With PBEsol on HSE06 geometries, we obtain for the vacancy–Zn complex (V$_{O}$–Zn$_{Ga}$) in InGaZnO$_{4}$ (No. 10) (row-ordered Ga/Zn, q = 0, S = 1/2, O site coordinated by 2 Ga and 2 Zn (mean distance 1.99 Å), approximately Cs symmetry) (remark: this charge is never the stable one) a total spin population on the Ga atoms of 0.05 electrons, a total spin population on the In atoms of 0.04 electrons, a total spin population on the O atoms of 0.45 electrons and a total spin population on the Zn atoms of 0.45 electrons.
Calculations on the vacancy–Sn complex (V$_{Ga}$–Sn$_{Ga}$) in wurtzite GaN (No. 186) (q = +1, S = 3/2, approximate Cs symmetry) with HSE (remark: the ground state is unsure) yield a total spin population on the Ga atoms of -0.03 electrons, a total spin population on the N atoms of 3.03 electrons and a total spin population on the Sn atoms of 0.00 electrons.
Calculations on a Pt-on-Ga substitution (Pt$_{Ga}$) in β-Ga$_{2}$O$_{3}$ (0 charge state, spin-1/2, at the Ga site with 6 O neighbors at an average distance of 2.00 Å, near-C1 symmetry) with HSE yield a total spin population on the Ga atoms of 0.01 electrons, a total spin population on the O atoms of 0.36 electrons and a total spin population on the Pt atoms of 0.63 electrons.
Calculations on Ga on Si's site next to Ge on Si's site in alpha-quartz SiO2 (P3221) (charge +1, spin 1, about C1 symmetry) with PBEsol on HSE06 geometries (remark: not a gapped ground state in this method) yield a total spin population on the Ga atoms of -0.01 electrons, a total spin population on the Ge atoms of -0.01 electrons, a total spin population on the O atoms of 2.04 electrons and a total spin population on the Si atoms of -0.03 electrons.
Calculations on the N–Ga complex (N$_{O}$–Ga$_{Zn}$) in wurtzite ZnO (q = +1, S = 1/2, approximate Cs symmetry) with PBEsol on HSE06 geometries yield a total spin population on the Ga atoms of 0.00 electrons, a total spin population on the N atoms of 0.44 electrons, a total spin population on the O atoms of 0.39 electrons and a total spin population on the Zn atoms of 0.17 electrons.